Simulation summary

Q: What does LDA (VWN) give for V3Cr intermetallic (No. 225) (remark: doubtful: it includes the strain energy of another functional's geometry)?
A: The ΔE_mix vs. Im-3m V and Im-3m Cr is -40.07 meV per atom.